DFT results

1. ZrRuTe (F-43m): r²SCAN magnetization M 0.0 μ_B/atom
2. Sn2LaPbGeP3S12 (P1, No. 1): SCAN magnetization M 0.0 μ_B/atom
3. Ba2BiHgO6 (Fm-3m): r²SCAN magnetization M 0.0 μ_B/atom
4. InIr2Ta2Sb (I-42d, No. 122): r²SCAN magnetization M 0.0 μ_B/atom
5. Lu3O4F (C2, No. 5): r²SCAN magnetization M 0.0 μ_B/atom
6. Al2Ag (Fm-3m, No. 225): r²SCAN magnetization M 0.0 μ_B/atom
7. VTi2C3 (P63/mmc, No. 194): GGA-PBEsol magnetization M 0.0 μ_B/atom
8. LaPtSi2 (Cmcm): r²SCAN magnetization M 0.0 μ_B/atom
9. AlCdCuTe3 (Cm, No. 8): r2SCAN+rVV10 magnetization M 0.0 μ_B/atom
10. Zr3N2 (Pnma): r²SCAN magnetization M 0.0 μ_B/atom
11. Zr3HfMg2N6 (P3m1, No. 156): r²SCAN magnetization M 0.0 μ_B/atom
12. BaSe2 (C2221, No. 20): r2SCAN+rVV10 magnetization M 0.0 μ_B/atom
13. MgC (Fm-3m): r²SCAN magnetization M 0.0 μ_B/atom
14. Li10Bi4Te3 (P4/mmm): r2SCAN+rVV10 magnetization M 0.0 μ_B/atom
15. MgAu2O4 (C2221): r²SCAN magnetization M 0.0 μ_B/atom
16. N-Nb2O5 (C2/m, No. 12): HSE magnetization M 0.0 μ_B/atom
17. SnMgN2 (P-4m2, No. 115): HSE magnetization M 0.0 μ_B/atom
18. WVO4 (P-421m, No. 113): r2SCAN+U magnetization M 0.0 μ_B/atom
19. Cr3Fe2O12 (P21/c, No. 14): r2SCAN+U magnetization M 0.0 μ_B/atom
20. Zn2Pt3NiH2 (P-3m1, No. 164): r²SCAN magnetization M 0.0 μ_B/atom
21. WVAlO6 (P42nm, No. 102): r2SCAN+U (remark: the magnetic order is undecided) magnetization M 0.2 μ_B/atom
22. Ta6Zr2Hf4O27 (Amm2, No. 38): HSE magnetization M 0.0 μ_B/atom
23. TaCaSi4C2N5 (Cmc21, No. 36): r²SCAN magnetization M 0.0 μ_B/atom
24. Ge4SbTe4 (P3m1, No. 156): r2SCAN+rVV10 magnetization M 0.0 μ_B/atom
25. TiTa4N6 (P6322): GGA-PBEsol magnetization M 0.0 μ_B/atom
26. SnTiO4 (Pnc2, No. 30): r²SCAN magnetization M 0.0 μ_B/atom
27. ZrSn2O6 (Cmmm): r²SCAN magnetization M 0.0 μ_B/atom
28. rutile WO2 (P42/mnm, No. 136): r²SCAN magnetization M 0.0 μ_B/atom
29. SnMgGe2Se4 (P-4m2, No. 115): r2SCAN+rVV10 magnetization M 0.0 μ_B/atom
30. YLaSb2Te2 (P4mm, No. 99): r2SCAN+rVV10 magnetization M 0.0 μ_B/atom
31. CsNaSn2Sb2 (Pm): r2SCAN+rVV10 magnetization M 0.0 μ_B/atom
32. In2Al3Sb5 (C2221): r2SCAN+rVV10 magnetization M 0.0 μ_B/atom